Simulation summary

| formula | space group | system | theory | shortest distance from S to the nearest S [Å] | shortest distance from S to the nearest Ti [Å] | shortest distance from S to the nearest Si [Å] | shortest distance from Ti to the nearest Ti [Å] | shortest distance from Ti to the nearest Si [Å] | shortest distance from Si to the nearest Si [Å] |
|---|---|---|---|---|---|---|---|---|---|
| orthorhombic Si₂Ti | #70 | random substitution of silicon by sulfur, 6.2 per 100 lattice sites, or 9% of the Si sites | DFT-PBEsol | 2.71 | 2.42 | 2.43 | 2.98 | 2.47 | 2.39 |